DFT results

Calculations on barium hexafluorostannate (BaSnF₆) (P2/m, monoclinic) with PET-MAD-S 1.6 (machine-learned potential) yield an atomic volume of 16 A^3/atom.